{"formula": "parallel bilayer of BN in Ab Ab stacking", "case": "0.5 GPa out-of-plane compression, bottom-to-top site notation, anions capitalized", "xc": "optB86b-vdW", "remark": "not checked against measurements; sensitive to the choice of valence shells", "energy (enthalpy) relative to Ab Bc stacking [meV per unit cell]": 32.21, "vertical distance between the nearest atomic planes of adjacent layers [angstrom]": 3.492}